Compound, Space group, System, Functional, Remark, Result
monoclinic HfO2, -, "silicon-on-hafnium substitution complexed with a zirconium-on-hafnium substitution, charge +1, spin 1/2, about C1 symmetry, nucleus: O with 3 Hf at 2.07 to 2.18 Å and 1 O at 2.18 Å, with the most spin", HSE06, -, spin-up minus spin-down p occupation in the atom's PAW sphere 0.428 electrons
Mo((CH3)3CN)2Cl2 adsorbed on Mo(110) precovered with 14.3 Zn per nm², -, 1.75 nm² cell, optB88-vdW//rev-vdW-DF2, the same calculation in rev-vdW-DF2 missed its lab check on clean surfaces; an adsorbed state may be short-lived; it may split as it lands; the clean surface was searched harder than the layer, shift in adsorption energy vs. the clean surface (positive if weaker) 3.95 eV
β-Si3N4(0001) surface with 6.0 NH2 groups and 6.0 NH groups per nm², -, "etch step (*N)2(*NH)GeF + HF(g) + H2O(g) → (*N)2GeF2···*NH2 + H2O(g) (HF adding across the Ge-N back bond (to *NH), with H2O as the proton's relay; Ge in place of the reacting Si atom), in-plane cell area of 1.50 nm²", transition-state theory on rev-vdW-DF2//r2SCAN+rVV10, r2SCAN+rVV10 missed its lab check on barriers; a proton is already shared or passed in the adsorbed state, log10 of the rate constant in s⁻¹ for reaction from the adsorbed state at 25 °C -5.4; log10 of the rate constant in s⁻¹ for reaction from the adsorbed state at 250 °C 2.0; log10 of the rate constant in s⁻¹ for reaction from the adsorbed state at 600 °C 5.9
Pd at the coincidence interface of Ru(0001) with β-Si3N4(0001), -, "one solute atom per 1.58 nm², matched at 25:3 surface cells, rotated by 30°, Si3N4 strained by 2.6% and 2.6%", r2SCAN, "not checked against measurements; an idealized interface, with no sites tried inside the Si3N4; the fracture surfaces are metastable; includes a transfer of charge that parted faces wouldn't have", free-surface segregation energy of a solute from a substitutional site in bulk Ru to the Si3N4 fracture surface (negative if bound) -0.34 eV
wurtzite GaN, P63mc, "Ge on Ga's site next to P on N's site, charge +1, Cs symmetry, atom: the defect's P, with 1 Ge and 3 Ga as neighbours", r2SCAN, -, "single-atom spring constant k_max along the stiffest direction with all other atoms clamped 23.8 eV/Å²; on-site IFC (intermediate axis, other atoms fixed) 21.7 eV/Å²; on-site force constant along the softest direction (all other atoms fixed) 20.9 eV/Å²"
ZrC, Fm-3m, "gold diffusion via vacancies, substituting for Zr, as a complex with a vacant Zr site", RPBE on r2SCAN geometries, the same calculation in r2SCAN missed its lab check; an upper bound; a lower path may be missing, diffusion activation energy at constant vacancy concentration 1.74 eV
the reactant complex of the gas-phase protolysis CoCl2 + (CH3)2NNH2 → Co(CH3N(CH3)NH)Cl + HCl, -, quartet, PBE0-D3(BJ)//ωB97X-D3(BJ), not checked against measurements, enthalpy change from the free reactants at 298 K -133.3 kJ mol⁻¹
α-cristobalite SiO2(101) with 4.9 single silanols per nm², -, "band of the C-C stretch of CH bonded to two C and Hf (mixed with the bend of CH bonded to two C and Hf; C-C stretch of CH3 bonded to C; the highest in wavenumber of 3 such; 2 modes per cell) at the reacting site after the step O-H* + Hf(MeCp)2Me(OMe) → O-Hf(MeCp)2(OMe)* + CH4, 1.6 nm² cell", rev-vdW-DF2, the product may have lower forms, d_avg of the bonds involved in the stretching mode 1.421 Å
"initially bare HfN(100), after adsorbing 1.2 F per nm²", -, "reaction F(g) → F(surface), 0.81 nm² cell", rev-vdW-DF2//r2SCAN+rVV10, not checked against measurements, mean ΔE_rxn from zero up to this coverage -6.34 eV
Ir growth on Ir(111) by thermal ALD with alternating Ir(C2H4)2Cp and O2 pulses, -, "doses: 10 Pa for 2 s then 100 Pa for 10 s, with 5 s purges", a mean-field microkinetic model on optB88-vdW//rev-vdW-DF2 (worse than guessing on published processes), "this model missed its lab check; the model has no sink for the precursor's carbon, so any that stays limits growth; self-limited growth; the outcome rests on a by-product's vapour pressure, which is very unsure", net Ir growth per cycle at 400 °C 0.56 atoms/nm²
the reaction HCOOH* → COOH* + H* on Ru(0001) precovered with 1.9 (Cp) per nm², -, 1.59 nm² cell, harmonic transition-state theory on optB88-vdW//rev-vdW-DF2, the same calculation in rev-vdW-DF2 missed its lab check on clean surfaces' barriers, "log10 of the forward rate coefficient in s⁻¹ at 200 °C 10.1; log10 of the forward rate coefficient in s⁻¹ at 300 °C 10.5; log10 of the forward rate coefficient in s⁻¹ at 400 °C 10.8; log10 of the reverse rate constant in s⁻¹ at 300 °C, per site at unit coverages 3.0"
gaseous Zn(Me-amd), -, "name: (N,N'-dimethylacetamidinato)zinc", G0W0@ωB97X-D3(BJ)//ωB97X-D3(BJ), not checked against measurements, "electron binding energy of occupied level 25, numbered downward from the highest with degenerate levels taken together 28.9 eV"
MgAl2O4 spinel, Fd-3m, interstitial Fe, r2SCAN with HSE06 band edges, a lower state may be missing, lowest stable charge state q -1 e
bilayer of GaSe-type Ga2SSe (Se-Ga-Ga-S from the bottom) on PtSe2 with its upper layer shifted 7/12 of the cell's long diagonal from AbC CbbC stacking, -, "bottom-to-top lettering, capital letters mark anions, one common strained lattice for all layers, AbC AccA registry at 1/3", r2SCAN+rVV10, not checked against measurements, energy relative to AbC AccA stacking 5.99 meV per unit cell; interlayer separation measured between the facing planes of atoms 3.272 Å; electrostatic potential offset between vacuum plateaus (top minus bottom) -103.9 mV
atomic silicon incorporated interstitially just below the Al-terminated (110) facet of Al3Ti, -, "energetically most favourable site 2.15–5 Å into the slab, at 1.4 Si atoms per square nanometre", rev-vdW-DF2, "metastable, as a structure with a displaced host atom lies over 1 eV lower", h_Si above the clean-surface top atomic plane -3.90 Å; shortest d(Si–Al) 2.31 Å; shortest d(Si–Ti) 2.79 Å; Bader charge on Si -2.92 e
the reaction SiBrI2* → SiBrI* + I* on Si-terminated HfSi(210) (axes b < c < a), -, -, rev-vdW-DF2, this method missed its lab check, activation energy from the adsorbed reactant 0.06 eV